First-principles data

Formula  Space group  Functional  Maximum spin magnetic moment on a single atom [μ_B]
barium iridium oxide Ba$_4$IrO$_6$  R$\bar{3}$c  DFT-PBEsol  0.465